compound  theory  remark  E_f (vs. Hf(s), CH₄(g), NH₃(g), H₂(g)) [eV]
Hf(N(CH3)2)2(NH2)Cp adsorbed on Hf/N-terminated HfN(100)  r²SCAN+rVV10//rev-vdW-DF2  the same calculation in rev-vdW-DF2 missed its lab check  4.10